Q: What does LAK on r2SCAN geometries give for an O atom (bonded to 2 In and 1 Zn; to 2 In, 1 Ga and 1 Zn without the defect; 2.17 Å from the defect) at interstitial H (charge +1; as a hydroxyl; nearest metals Zn at 2.5 Å, Zn at 2.5 Å, In at 2.8 Å, In at 2.8 Å and Ga at 2.9 Å) in low-density amorphous structure of InGaZnO$_{4}$ at 5.24 grams per cubic centimetre (remark: such values missed their lab check; a learned potential made the glass; includes a lasting rearrangement of the glass)?
A: The ¹⁷O C_Q is 2.35 MHz.